DFT results

Q: What does r2SCAN+rVV10 give for C10H14Cd2Cl4CuN4O8 (P-1)?
A: The elastic constant (C45) is 5.6 GPa, the elastic constant (C46) is 6.8 GPa and the elastic constant (C56) is 6.7 GPa.

Q: What does r²SCAN give for Sc5Ga2As (Amm2, no. 38)?
A: The elastic constant (C44) is 73.6 GPa, the elastic constant (C55) is 56.7 GPa and the elastic constant (C66) is 59.7 GPa.